Computed values

[r2SCAN+rVV10] ScK5O4 [Pmmn]: formation energy = -1.97 eV per atom
[r2SCAN+rVV10] Ga16In15RhSb32 [C2]: formation energy = -0.17 eV per atom
[r2SCAN] Al4Nb2Sc [I4/mmm], (112) facet: work function = 4.05 eV
[r2SCAN] Ga4Mn [Im-3m], (411) facet: surface formation energy = 1.24 J/m²
[r2SCAN] Ti5Al2CN2 [R3m], (0001) surface: surface formation energy = 2.26 J/m²
[r2SCAN] AuSc32Sb31 [Im-3m]: average volume per atom = 23.5 Å³ per atom
[r2SCAN+rVV10] Nd3SbTe2 [Immm], oxygen interstitial (O_i) (remark: 4f moments left out): binding energy of a single interstitial O atom = 4.22 eV, ΔV_rel(O_i) = 11.3 Å³, ΔM_tot of the cell on adding one O atom = 0.00 μ_B
[HSE06] Tl9NdTe6 [I4/m] (remark: 4f levels left out): calculated E_gap = 0.74 eV
[r2SCAN+U, scaled to measurement] Mg3ZnO4 [Pm-3m]: Mn²⁺ luminescence energy from r2SCAN+U = 1.75 eV
[PBEsol] ZnPt6Sb [Fm-3m]: magnetic moment = 0.00 Bohr magnetons per atom
[HSE06+D3] W17MnSe36 [Amm2] (remark: the magnetic order is undecided): site magnetic moment (max.) = 3.00 μ_B, saturation magnetization = 0.01 T
[r2SCAN+rVV10] KFeP [P4/nmm]: exfoliation energy = 21.3 meV/Å²
[r2SCAN] SnCu4Mg [F-43m], (311) facet: surface formation energy = 1.39 J/m²
[r2SCAN+rVV10] dilead trioxide [P2_1/c], (100) facet: surface formation energy = 0.57 J/m²
[HSE06] Ta7RuGa8F48 [P1]: calculated E_gap = 1.61 eV
[derived from HSE06 and from a hydrogen-like model (on r2SCAN's band mass)] AlGa3P4 [I-42m], zinc substitutional on gallium (Zn_Ga): distance from the dopant's acceptor transition level to the nearer of the VBM and CBM = 0.07 eV
[r2SCAN] CaCu5-type Cu5Sr: volumetric mass density = 7.16 g/cm³, decomposition energy (negative if stable) = 0 meV/atom, cohesive energy per atom = 3.59 eV per atom, N(E_F) = 0.47 per eV per atom
[r2SCAN] Y3Ga3Si [Imm2] (remark: the magnetic order is undecided): magnetic moment = 0.10 Bohr magnetons per atom
[r2SCAN] CdBe26Se27 [F-43m], no spin: volumetric mass density = 4.32 g/cm³, cohesive energy per atom = 4.03 eV per atom
[r2SCAN+rVV10] HfK4Te4 [P4_2/nmc]: bulk elastic modulus = 17 GPa
[r2SCAN] NiCu6Dy2Ba4O15 [Cmmm]: average volume per atom = 13.3 Å³ per atom
[r2SCAN] CuGd3O6 [Cmc2_1]: shear modulus of elasticity = 51 GPa, modulus of elasticity = 137 GPa
[r2SCAN+rVV10] thorium tetraboride [P4/mbm], (221) facet: work function = 3.43 eV
[HSE06] La2B4O9 [P-1]: ion-clamped dielectric constant = 3.33, lowest Γ-point optical vibrational wavenumber = 100 cm⁻¹, maximum zone-center phonon frequency with LO-TO splitting = 1427 cm⁻¹
[r2SCAN, at 300 K with vibrations] Ni4CuLa5Sr5O20 [P1]: equilibrium volume at room temperature (r2SCAN + phonons) = 13.14 Å³ per atom
[r2SCAN] CoCuSb2 [P-3m1] (remark: the magnetic order is undecided): magnetic moment = 0.07 Bohr magnetons per atom
[r2SCAN] Nb3C [Pmmn], (100) facet: surface formation energy = 2.48 J/m²
[r2SCAN+U] Ir8Ni7MgLa16O48 [P-1]: bulk elastic modulus = 170 GPa
[r2SCAN] Mg2SrP2 [P-3m1]: shear modulus of elasticity = 45 GPa, modulus of elasticity = 107 GPa
[r2SCAN] Zr4HfN6 [C2/m]: formation energy = -1.86 eV per atom
[r2SCAN] SnZnCu2TeSe3 [Cm], (001) facet: surface formation energy = 0.32 J/m²
[PBEsol] TlSc3B [Pm-3m], (210) facet: surface formation energy = 1.58 J/m²